DFT results

| crystal | case | theory | remark | result |
|---|---|---|---|---|
| Ir–ring bond cleavage in adsorbed Ir(cyclo[C(CH<sub>2</sub>CH<sub>2</sub>)CHCHCHCH]) on Ir(100), giving Ir* and cyclo[C(CH<sub>2</sub>CH<sub>2</sub>)CHCHCHCH]* | - | r²SCAN+rVV10//rev-vdW-DF2 | the same calculation in rev-vdW-DF2 missed its lab check; an adsorbate's ring lies on the surface, and has nearly left its metal; the surface itself rearranges; the barrier may be far too high, as the path may not begin at the reactant's lowest pose; only an estimate, as no saddle converged | activation energy from the adsorbed reactant 0.69 eV |
| reaction SiH* → H* + Si* on Si-terminated Mo3Si(110) precovered with 14.8 Si per nm² | cell cross-section 1.35 nm^2 | r²SCAN+rVV10//rev-vdW-DF2 | the same calculation in rev-vdW-DF2 missed its lab check on clean surfaces' barriers; an adsorbed state may be short-lived; the layer has a lower arrangement that the search missed | activation energy from the adsorbed reactant 0.86 eV |
| dissociation of adsorbed AlH(CH<sub>3</sub>)<sub>2</sub> into adsorbed Al(CH<sub>3</sub>)<sub>2</sub> and H on CH<sub>3</sub>-precovered Al/Sc-terminated Al<sub>3</sub>Sc(111) (8.6 CH<sub>3</sub>/nm²) | cell cross-section 1.16 nm^2 | RPBE//rev-vdW-DF2 | - | activation energy from the adsorbed reactant 1.46 eV; reverse barrier referenced to the products adsorbed separately 1.08 eV; transition-state energy relative to the gas-phase reactant 1.49 eV |
| NO* decomposition into N* and O* on the Al-terminated (110) surface of D0₂₃-structured ZrAl<sub>3</sub> | - | RPBE//rev-vdW-DF2 | - | activation energy from the adsorbed reactant 0.15 eV |
| the reaction MoF6* → MoF5* + F* on Si-terminated tetragonal MoSi2(112) precovered with 3.2 N(CH3)2 per nm² | 1.24 nm² cell | optB88-vdW//rev-vdW-DF2 | the same calculation in rev-vdW-DF2 missed its lab check on clean surfaces' barriers; the saddle is mainly another motion than the bond's breaking | activation energy from the adsorbed reactant 0.52 eV |
| the reaction Rh(EtCp)(chd)* → Rh(cyclo[CH2CHCHCHCHCH])(EtCp)* + H* on Rh(211) precovered with 7.3 CO per nm² | 1.78 nm² cell, chd: 1,3-cyclohexadiene | r²SCAN+rVV10//rev-vdW-DF2 | the same calculation in rev-vdW-DF2 missed its lab check on clean surfaces' barriers; the barrier may be far too high, as the path may not begin at the reactant's lowest pose; the barrier may be too low, as DFT didn't follow the whole path; the slab's lower magnetic state isn't used | activation energy from the adsorbed reactant 1.70 eV; transition-state energy relative to the gas-phase reactant -1.52 eV |
| cleavage of hydrogen from surface-bound CH<sub>3</sub>C(CH<sub>2</sub>)NCHCHN, with CH<sub>2</sub>C(CH<sub>2</sub>)NCHCHN and H both staying adsorbed, on NiAl(100) terminated by aluminum | - | RPBE//rev-vdW-DF2 | - | activation energy from the adsorbed reactant 1.10 eV |
| the reaction SiFN(CH3)2* → N(CH3)2* + SiF* on Ni/Si-terminated NiSi(010) (axes b < a < c) | - | optB88-vdW//rev-vdW-DF2 | the same calculation in rev-vdW-DF2 missed its lab check | activation energy from the adsorbed reactant 0.30 eV |
| the reaction cyclo[C(CH3)(SiCl)CHCHCHCH]* → (MeCp)* + SiCl* on Si-terminated HfSi(210) (axes b < c < a) | - | rev-vdW-DF2 | this method missed its lab check; a lower path, on which other bonds change too, may exist | activation energy from the adsorbed reactant 0.64 eV |
| the reaction W(cyclo[CCHCHCHCHCH])(C6H6)* → W(C6H6)* + cyclo[CCHCHCHCHCH]* on W(110) | - | rev-vdW-DF2 | this method missed its lab check; an adsorbate's ring lies on the surface, and has nearly left its metal | activation energy from the adsorbed reactant 0.99 eV |
| the reaction RuCl2(CO)3* → RuCl2(CO)2* + CO* on Ru(0001) precovered with 15.7 Zn per nm² | 1.02 nm² cell | r²SCAN+rVV10//rev-vdW-DF2 | the same calculation in rev-vdW-DF2 missed its lab check on clean surfaces' barriers; it may split as it lands | activation energy from the adsorbed reactant 1.09 eV |
| H<sub>2</sub>O<sub>2</sub>* → OOH* + H* on Mo(110) precovered with 10.7 O/nm² | cell cross-section 1.12 nm^2 | optB88-vdW//rev-vdW-DF2 | the same calculation in rev-vdW-DF2 missed its lab check on clean surfaces' barriers; an adsorbed state may be short-lived; the layer has a lower arrangement that the search missed; only an estimate, as no saddle converged | activation energy from the adsorbed reactant 0.98 eV |